Computed values

Q: What does ωB97M-V//r²SCAN+rVV10 give for the reaction O-H* + Si(nPr)(OMe)3 → O-Si(OMe)3* + C3H8 (first ligand exchange) on amorphous SiO₂ with an areal OH density of 4.1 groups/nm² (cell cross-section 1.45 nm² parallel to the surface) (remark: r2SCAN+rVV10 missed its lab check on barriers; one patch of a glass that a learned potential made)?
A: The activation barrier (from the adsorbed state) is 2.34 eV, the transition-state energy (relative to the separated reactants) is 0.88 eV, the reverse barrier (from the adsorbed products) is 3.38 eV and the overall barrier (largest rise from any state to a later one, desorption included) is 2.34 eV.

Task: estimate the PBEsol result for brookite TiO2 with 2 Ba for Ti and 2 O vacancies in 8 formula units (lowest-energy configuration found, zero stress) (remark: the same calculation in r2SCAN+rVV10 missed its lab check; the rutile cell is probably only metastable; the rutile cell is partly reconstructed; the brookite cell is probably only metastable; the brookite cell is partly reconstructed; these methods wrongly put other TiO2 phases below rutile; the brookite cell's phonons weren't tested).
Answer: energy relative to the rutile phase -139.7 meV per formula unit

Task: estimate the B3LYP-D4/C-PCM result for the first transition state in the aqueous cleavage of the Si-O bond of Si(OH)2-O in the ring Si(OH)2O(SiH2O) (a cluster model of strained SiO2) by F⁻ (3 further explicit waters, etchant at 1 mol/L, associative path; at this point: Si-F forms).
Answer: Si-O distance (bond to the leaving group) 1.694 Å, magnitude of the imaginary frequency 113 cm-1, Si-F distance (forming bond) 2.536 Å and angle between the forming bond and the bond to the leaving group 80 degrees

Task: estimate the vdW-DF2 result for Hf(NEtMe)4 adsorbed on bare Cu(111) (coverage 0.67 per nm², intact) (remark: the same calculation in r2SCAN+rVV10 missed its lab check).
Answer: adsorption energy (negative if bound) -0.92 eV